With PET-OMAD-S (machine-learned potential), we obtain for Ba10SbP7 [C2] a volume per atom of 33 A^3/atom.

With r2SCAN meta-GGA, we obtain for PbSn₂S₃ [P3̄m1] a C44 of 48.67 GPa, a Poisson's ratio (Voigt–Reuss–Hill average) of 0.259, a polycrystalline longitudinal sound velocity of 4.138 km/s, an aggregate shear-wave velocity V_S of 2.360 km/s and an elastic-constant Debye temperature T_D of 266.2 K.

With HSE12s, we obtain for GaAl₃N₂P₂ [P3m1] (+1.5% (0001) biaxial strain) a theoretical min. direct gap of 0.208 eV.

Calculations on Pd₅Sn₇ [I4mm] (-1.5% [100] uniaxial strain) with optB88-vdW yield a density of states within about 0.4 eV of the Fermi energy of 0.388 states/eV per atom.

With DFT (PBEsol), we obtain for Pd₂AuSn₂ [P3m1] a volume per atom of 19 A^3/atom.

With PET-OMat-S+D3(BJ) (machine-learned potential), we obtain for ScTaO₄ [C2/c] (remark: without LO-TO splitting) an ω_max(Γ) of 805 cm⁻¹.

With optB88-vdW, we obtain for AlBNAs [Amm2] an average electron effective mass of 0.56 m_0.

With PET-OMat-S (machine-learned potential), we obtain for LuZr₃ [P6̄m2] an isotropic shear modulus μ (Hill approximation) of 41.48 GPa, a polycrystalline Young's modulus (Hill) of 105.1 GPa, a C11 of 132.3 GPa, a C12 of 48.64 GPa, a C13 of 41.71 GPa and a C33 of 147.2 GPa.

Calculations on HfVW₂ [F4̄3m] (in the NbVW₂ lattice) with r2SCAN meta-GGA yield a bulk resistivity at room temperature of 12 uOhm cm.

Calculations on LaRh₂Zn₂B [P4/mmm] with DFT (PBEsol) yield a C33 of 220.7 GPa, a C44 of 64.21 GPa, a ħω_p (directional average) of 3.166 eV, a Drude plasma frequency for light polarized in the basal plane of 2.931 eV, a c-axis Drude plasma frequency of 3.590 eV and a bulk resistivity × MFP, directional mean of 25.17 10⁻¹⁶ Ω m².

With r2SCAN meta-GGA, we obtain for ordered RbCl₀.₂₅Br₀.₇₅ [Pm3̄m] a harmonic average of the effective mass of holes over crystal directions of 1.563 m_0.

Calculations on Ba₄LaNd₃N₄ [I4mm] with DFT (PBEsol) yield a magnetic moment of 0.8 μB/atom.

Calculations on In₂SiGeO₇ [P2₁] with r²SCAN+D3(BJ) yield an E_form of -2.2 eV atom⁻¹.

With DFT (PBEsol), we obtain for Ag2ZnSiS4 [Pmn21] (+2% biaxial strain in the (001) plane, other dimensions held) (remark: doubtful) a static dielectric constant of 10.

Calculations on PdPtH₆ [R3̄] with mBEEF yield a volume per atom of 9 A^3/atom.

Calculations on Sn₂Si₇C [R3m] (+1.5% (0001) biaxial strain) with MACE-MPA-0 (machine-learned potential) yield a volume per atom of 22 A^3/atom.

Calculations on SrLaIr [P3m1] with DFT-LDA (remark: doubtful) yield an average v_F of 3.301 10⁵ m/s.

With r2SCAN meta-GGA, we obtain for Ba3Y4O9 [R-3] a mass density of 5.542 g/cm3, an average distance from each atom to its closest neighbor of 2.322 angstrom, a lattice constant a of 6.098 angstrom, a c-axis length of 25.45 angstrom and an Y-site bond length averaged over the 6 nearest neighbours of 2.281 angstrom.

Calculations on CaLa₂Zn₃ [P4/mmm] with HSE06 hybrid DFT yield a volume per atom of 27 A^3/atom.

With DFT (PBEsol), we obtain for ordered AlAs₀.₄Sb₀.₆ [I4̄m2] (-1% (001) biaxial strain) a minimum optical phonon frequency ω_min at the Γ point (imaginary modes negative) of 51.62 cm⁻¹, a κ_l,avg (300 K) of 25.66 W/m-K, a basal-plane (⊥ c) lattice thermal conductivity at T = 300 K of 28.99 W/m-K and an average κ_L at 300 K (isotopically pure) of 26.01 W/m-K.

With DFT (PBEsol), we obtain for Rb2SCl6 [Fm-3m] (+0.5% uniaxial strain along [111]) (remark: without LO-TO splitting) an ω_max(Γ) of 351 cm⁻¹.

With DFT (PBEsol), we obtain for NbCu₂ [P6/mmm] a density of states within about 0.2 eV of the Fermi energy of 0.319 states/eV per atom, an average v_F of 5.114 10⁵ m/s, an isotropic shear modulus μ (Hill approximation) of 90.33 GPa, a polycrystalline Young's modulus (Hill) of 233.1 GPa, a C11 of 332.5 GPa and a C12 of 119.9 GPa.

Calculations on fluorite-type BaF₂ (C2/m before relaxation) with HSE06+BSE yield a binding energy of the lowest Q = 0 exciton of 1.280 eV, a lowest bright exciton energy of 7.581 eV and a 589 nm refractive index with excitonic contributions included of 1.623. Measurements on BaF2 (Fm-3m) find a refractive index of 1.47 (transparent region).

With HISS, we obtain for NbPt [P2/m] (remark: without LO-TO splitting) an ω_max(Γ) of 232 cm⁻¹.

Calculations on Ca₂AlSi₃ [Imm2] with HSE06 hybrid DFT yield a density of states within about 0.2 eV of the Fermi energy of 0.281 states/eV per atom.

With DFT (PBEsol), we obtain for In2AlGa3As4P2 [Cm] a volume per atom of 24 A^3/atom.

With r2SCAN meta-GGA, we obtain for YAgS₂ [P3̄m1] an average electron effective mass of 0.61 m_0.

With DFT (PBEsol), we obtain for Sc2NiZn [P4/mmm] a volume per atom of 17 A^3/atom.

Calculations on Ti₃Co₂Ga [P4/mmm] with HSE06 hybrid DFT yield a theoretical electronic band gap of 0.0 eV.

With r2SCAN meta-GGA, we obtain for Cd₄S₂SeTe [R3m] a minimum optical phonon frequency ω_min at the Γ point (imaginary modes negative) of 24.42 cm⁻¹.

Calculations on Sc₄Co [I4/m] (-0.5% (100) biaxial strain) with r2SCAN meta-GGA yield a density of states within about 0.2 eV of the Fermi energy of 1.097 states/eV per atom, a strain energy per atom of 0.212 meV per atom and an average of the two in-plane principal stresses (tension taken as positive) of -0.381 GPa.

With HSE06 hybrid DFT, we obtain for ZrNbV₂Ge₂ [P4mm] (remark: without LO-TO splitting) an ω_max(Γ) of 346 cm⁻¹.